First-principles data

Within PBEsol, NiCuAl2 in P4/mmm (remark: without LO-TO splitting) is found to have a highest Γ-point phonon frequency of 358 cm⁻¹.
MoW₂Ta in No. 216 was studied in PBEsol (remark: without LO-TO splitting), where its highest Γ-point phonon frequency equals 231 cm⁻¹.